LAK on r2SCAN geometries predicts that a Zn atom (bonded to 4 O at 1.88 to 2.06 Å) in InGaZnO4 (amorphous, quench rate = 3 K/ps) (undefected host, quenched structure no. 7) (remark: such values missed their lab check; a learned potential made the glass) has an electric quadrupole interaction constant C_Q(⁶⁷Zn) of 25.1 MHz.